Calculated properties

formula & case & functional & remark & Bader effective charge of iridium in the ground state [e] & atoms-in-molecules (AIM) charge on Ir with the core vacancy present and its charge counted [e] \\
\hline
bare Ir(111) & surface Ir atom (bonded to H and 9 Ir, and to C of the adsorbate; level with the adsorbate-free surface's top heavy atom; one of 2 alike) beside reacted SiMe3(NHSiMe3) (split into C4H13NSi2 (on Ir) and 2 × CH3 (on Ir)), coverage 0.98 per nm² & r2SCAN on r2SCAN+rVV10 geometries & other products may be lower & 0.03 & -0.13 \\